We ran SCAN on V6C3P (R3) (remark: doubtful: it includes the strain energy of another functional's geometry) and found that its formation energy is -0.50 eV per atom.

We ran vdW-DF3-opt2 on L12 Pt3Al (+1.6% (110) biaxial strain, out-of-plane dimension fixed) and found that its theoretical electronic band gap is 0.00 eV.

We ran hybrid DFT (HSE06) on lithium zinc oxide (Li10Zn4O9) (P42/nmc) (+1.5% (001) biaxial strain, out-of-plane dimension fixed) and found that its theoretical electronic band gap is 4.04 eV.

When Zn4As (Pm-3m) is calculated with vdW-DF-cx, the volume is 22.8 Å³/atom.

We ran DFT (LDA) on a 2D sheet of SnGeBi4Se8 and found that its formation energy is -0.29 eV per atom.

We ran DFT-PBEsol on SrGeF (R-3m) and found that its S-wave velocity of the polycrystalline material is 2.739 km s⁻¹ and its θD from elastic constants is 330.6 K.

When FeCoPd6 intermetallic (P4/mmm) (-2.25% (001) biaxial strain) is calculated with MS-B86bl (remark: doubtful: the run may have ended in a false, metastable or unconverged electronic or spin state), the D(E) averaged from about 0.2 eV below to about 0.2 eV above EF is 0.924 states/eV per atom, the spin polarization near the Fermi level is -52.57 % and the highest spin magnetic moment among all atomic sites is 3.379 μB.

When Cr3Sn intermetallic (Pm-3n) is calculated with DFT-PBEsol, the formation energy is 0.22 eV per atom.